Computed values

IrCo₃GeSi₃ (R3, rhombohedral), +2% uniaxial strain along [11-20]
functional: GGA-PBE
theoretical electronic band gap: 0.00 eV

CaCdO₂ (P4/mmm, tetragonal), +1.2% biaxial strain in the (001) plane
functional: GGA-PBE
E_strained − E_unstrained: 2.372 meV per atom
direction-averaged in-plane stress σ_ip (positive for tension): 2.336 GPa

SnCdSe2, sheet, +1.5% uniaxial strain along a shortest lattice vector
functional: r²SCAN
remark: doubtful
ionisation energy: 5.69 eV

MoSi2-type TaNi₂, at 15 GPa
functional: EAM (force field)
remark: doubtful: it relaxed to a cell whose proportions differ from the given one's by over 8%; without LO-TO splitting
highest optical phonon frequency at Γ: 292 cm-1

Ti2NbWCo8 (Pmm2), +1% biaxial strain in the (010) plane
functional: GGA-PBEsol
remark: doubtful
net spin moment: 0.22 Bohr magnetons per atom

Rb₃Cl₂Br (P6̄m2, hexagonal), +1.2% uniaxial strain along [0001]
functional: GGA-PBE
cell length a: 4.654 Å
unit-cell parameter c: 12.67 Å
crystal density: 2.847 g cm⁻³
average nearest-neighbor distance ⟨d_NN⟩: 3.397 Å
distance from bromine to the closest atom in its first coordination shell: 3.476 Å
longest Br–neighbour distance in the first coordination sphere: 3.476 Å

ordered SnS₀.₅Se₀.₅ (R3̄m, rhombohedral)
functional: GGA-PBEsol
elastic modulus C44: 51.70 GPa
ν_H: 0.266
polycrystalline longitudinal sound velocity: 4.194 km s⁻¹
transverse sound velocity v_t of the polycrystalline aggregate: 2.370 km s⁻¹
Θ_D (elastic): 268.6 K

Sr₂AlTaO₆ (P4/mmm, tetragonal), +1% biaxial strain in the (001) plane
functional: GGA-PBEsol
remark: doubtful
electron band mass: 0.40 m_0